{"compound": "strontium bismuth indium telluride Sr2BiInTe5", "space_group": "Cmc21", "method": "r²SCAN+rVV10", "energy separation between the two highest valence bands [eV]": 0.15}
{"compound": "KBOC (K3B6O10Cl)", "space_group": "R3m", "method": "r²SCAN", "energy separation between the two highest valence bands [eV]": 0.06}